First-principles data

Hf7 O16 Sn1 (No. 1); r²SCAN; bulk modulus 215 GPa
Ag2Al2TeS3 (C2); r2SCAN+rVV10; bulk modulus 63 GPa
NbSi (Cmcm); r²SCAN; bulk modulus 196 GPa
Cs2Sc4O7 (P-31m); r2SCAN+rVV10; bulk modulus 115 GPa
Ca14 H2 O39 Ti13 (No. 6); r2SCAN+U; bulk modulus 156 GPa
C2 Cs1 O4 Rb1 (No. 14); r2SCAN+rVV10; bulk modulus 28 GPa
Se1 Si1 Zr1 (No. 139); r2SCAN+rVV10; bulk modulus 108 GPa [observed: Se1 Si1 Zr1 (tetragonal P4/nmm): bulk modulus 80 GPa (298 K, Birch-Murnaghan fit, B0' = 16, high-pressure synchrotron XRD)]
Ga1 Nb3 Si5 (No. 63); r²SCAN; bulk modulus 163 GPa
gamma-Fe2WO6; r2SCAN+U; bulk modulus 206 GPa
Cu1 Hf1 K1 Te3 (No. 63); r2SCAN+rVV10; bulk modulus 32 GPa
Mg2Zn (Fddd); r²SCAN; bulk modulus 51 GPa
B2 N4 Nd1 Y1 (No. 155); r²SCAN; bulk modulus 162 GPa
Mg1 S8 Tm6 (No. 225); r²SCAN; bulk modulus 96 GPa
Hg1 Ni1 Pd5 Ru1 Sc8 (No. 129); r²SCAN; bulk modulus 113 GPa
Mg13 Ni4 O18 V1 (No. 129); r2SCAN+U; bulk modulus 176 GPa
Fe1 Pd3 V2 (No. 123); r²SCAN; bulk modulus 130 GPa